Computed values

Task: estimate the r2SCAN+rVV10 result for one CO2 molecule in non-crystalline SiO₂ with 1 mol of OH per 6 mol of Si (simulation cell Si₃₆O₇₅H₆) (at one cell's lowest site, centred 2.92 Å from the nearest atom of the undisturbed glass, closest contact O to H 2.23 Å) (remark: not checked against measurements; the glass is a bond-switching model).
Answer: insertion energy (from the gas phase, negative when bound) -0.60 eV and solution-energy zero-point correction ΔE_ZPE 0.02 eV

Task: estimate the r²SCAN result for an interstitial Sb atom in porous organosilicate glass (SiCOH) with two methyls per three Si atoms (charge +2, Fermi level at mid-gap, mean over cells' lowest sites) (remark: not checked against measurements; the glass is a bond-switching model).
Answer: formation energy with μ_Sb = E(bulk Sb) 5.81 eV and incorporation energy relative to an isolated Sb atom 3.27 eV

Task: estimate the optB86b-vdW on r2SCAN geometries result for a Co interstitial defect in cubic W [Pm3̄n, No. 223] (remark: not checked against measurements).
Answer: heat of solution of Co from bulk cobalt 4.44 eV

Q: What does optB86b-vdW on r2SCAN geometries give for a Ru interstitial defect in hexagonal Ti₅Si₃ [P6₃/mcm, No. 193] (remark: not checked against measurements)?
A: The heat of solution of Ru from bulk ruthenium is 1.02 eV.